r2SCAN meta-GGA gives Sr incorporated on the Ba sublattice in NaBaNb2O6 (space group P4/mmm) (x_Sr = 25%) a density of states within about 0.4 eV of the Fermi energy of 0.182 states/eV per atom. DFT (PBEsol) predicts that C incorporated on the N sublattice in HfZrN2 (space group P-6m2) (x_C = 12.5%) has a density of states within about 0.4 eV of the Fermi energy of 0.246 states/eV per atom. r²SCAN+D3(BJ) gives Sb incorporated on the Te sublattice (site 1 of 4) in ZrSeTe (space group Cm) (1-in-12 replacement) a density of states within about 0.4 eV of the Fermi energy of 0.203 states/eV per atom. optB88-vdW predicts that La2Au3Cu (space group Pmm2) has a density of states within about 0.4 eV of the Fermi energy of 0.699 states/eV per atom.